According to rev-vdW-DF2//r2SCAN+rVV10, the reaction O-BCl2* + H2 → O-BHCl* + HCl (co-reactant's ligand exchange; following O-H* + BCl3 → O-BCl2* + HCl; the grafted B is bonded to one O of the surface) on α-cristobalite SiO2(101) surface with 4.9 single silanol groups/nm² (computational cell spanning 1.63 nm^2) (remark: not checked against measurements) has an adsorption energy before reaction (negative if bound) of -0.08 eV, a reaction energy (from the separated reactants to the separated products) of 0.68 eV, a reaction energy (from the separated reactants to the adsorbed products, before desorption) of 0.28 eV and a desorption energy of the gaseous product of 0.39 eV.

At the PBEsol on rescaled r2SCAN geometries level, Ta2Si (ditantalum silicide) in I4/mcm, no. 140 shows a bulk density of states at the Fermi level of 0.499 states/(eV atom).

According to RPBE on r2SCAN geometries, interstitial Cd in Mo2C in Pbcn (remark: not checked against measurements) has a solution energy (against bulk Cd) of 7.67 eV.

At the harmonic transition-state theory on rev-vdW-DF2 level, the reaction Al(CH3)* → Al* + CH3* on Al-terminated NiAl(100) (remark: this method missed its lab check on barriers; only an estimate, as no saddle converged) shows a log10 of the forward rate constant in s⁻¹ (200 °C) of 3.4, a log10 of the forward rate constant in s⁻¹ (300 °C) of 4.8, a log10 of the forward rate constant in s⁻¹ (400 °C) of 5.8 and a log10 of the backward rate constant in s⁻¹ (300 °C, per site at unit coverages) of 3.3.

At the r2SCAN+rVV10 level, polar Pca2₁ Hf0.5Zr0.5O2 with anion-site N at 3.12% and charge-compensating O vacancies at 1.56% of the O sites (biaxially strained (-2%) (001) film, single Hf16Zr16O61N2 SQS, coherent polarization reversal, O-crossing path through Pbcm (cation planes traversed)) (remark: not checked against measurements) shows a switching barrier of 141.8 meV per formula unit, an energy of the reversed state relative to the start, with the dopants left in place of 18.9 meV per formula unit and a spontaneous polarization (half the charge switched along c) of 66.3 μC/cm².

According to harmonic transition-state theory on optB88-vdW//rev-vdW-DF2, the reaction OH* → H* + O* on Si/Ti-terminated C54-TiSi2(131) (axes a < b < c) (remark: the same calculation in rev-vdW-DF2 missed its lab check on barriers; the surface itself rearranges) has a log10 of the forward rate constant in s⁻¹ (200 °C) of 4.3, a log10 of the forward rate constant in s⁻¹ (300 °C) of 5.6, a log10 of the forward rate constant in s⁻¹ (400 °C) of 6.5 and a log10 of the backward rate constant in s⁻¹ (300 °C, per site at unit coverages) of 0.7.

According to r2SCAN meta-GGA, GaSb (gallium antimonide) in F-43m, no. 216 (under (001)[110] shear, all other stress components relaxed) has a distance between the Ga-Sb neighbours that the load stretches most (at 0% shear strain) of 2.657 Å, a distance between the Ga-Sb neighbours that the load stretches most (at 1.4% shear strain) of 2.665 Å, a distance between the Ga-Sb neighbours that the load stretches most (at 3.5% shear strain) of 2.677 Å, a distance between the Ga-Sb neighbours that the load stretches most (at 7% shear strain) of 2.700 Å, a distance between the Ga-Sb neighbours that the load stretches most (at 10.5% shear strain) of 2.724 Å and a distance between the Ga-Sb neighbours that the load stretches most (at 14% shear strain) of 2.749 Å.

According to HSE06-D3(BJ)//r2SCAN+rVV10, the etch step I2(g) → I (on the site's neighbour I) + I (on the site's neighbour Si), with the surface's Si-Si (the named bond) parted (the first reaction of I2 near the Si-Si chain bond of (*Si)(*SiH)SiI2; once the site has reacted with 1 HI) on Si(110), with one H on each top Si atom (1.25 nm² cell) (remark: r2SCAN+rVV10 missed its lab check on barriers; a barrierless path may exist; a lower path may exist; another bond may react more easily) has an activation barrier (from the adsorbed state) of 1.23 eV, a transition-state energy (relative to the separated reactants) of 0.51 eV and a reverse barrier of 0.65 eV.

At the rev-vdW-DF2 level, the band of the bend of OH bonded to two Al (the 3rd highest in wavenumber of 3 such; one mode per cell) at the reacting site before the step O-H* + HfBr4 → O-HfBr3* + HBr on hydroxylated α-Al2O3(0001) with a bridging OH density of 15.3 nm⁻² (slab model with a cell area of 1.4 nm²) (remark: not checked against measurements; less sure, as it couples to atoms that were held) shows an infrared intensity (per cell, field normal to the surface) of 2.9 km/mol.

At the r2SCAN with semicore states level, an O atom (bonded to 1 In and 3 Zn at 1.92 to 2.08 Å) in amorphous indium-zinc oxide (1:5 In:Zn) (pristine structure from quench run 5) (remark: such values missed their lab check; a learned potential made the glass) shows a quadrupole coupling C_Q of ¹⁷O of 1.54 MHz.

At the r2SCAN-D4//ωB97X-D3(BJ) level, neutral loss of C2H4 on electron ionization of gaseous NbCl5(C2H4) (products: NbCl5⁺ + C2H4 + 2 e⁻) (remark: not checked against measurements) shows a thermochemical threshold energy at 0 K of 10.23 eV.

At the PBEsol on HSE06 geometries level, Pd on Ti's site in rutile TiO2 in P42/mnm (charge +1, spin 1/2, about C1 symmetry, nucleus: O with 1 Pd at 1.94 Å and 2 Ti at 2.16 to 2.19 Å, with the most spin) (remark: a lower, rearranged state exists) shows an isotropic ¹⁷O hyperfine coupling a of -15.9 MHz, an axial ¹⁷O hyperfine coupling b (A∥ = a + 2b) of -64.6 MHz, a quadrupole coupling eQVzz/h of ¹⁷O of -1.66 MHz and a net spin on the atom (in its Voronoi cell) of 0.441 electrons.